First-principles data

According to PBEsol, Pd_Ag in lanthanum rhodium silver germanide La₃Rh₂Ag₂Ge₄ in Immm (1 in 6) (remark: doubtful: it relaxed to a cell whose proportions differ from the given one's by over 8%) has a N(E) within ~0.4 eV of EF of 0.602 states/eV per atom.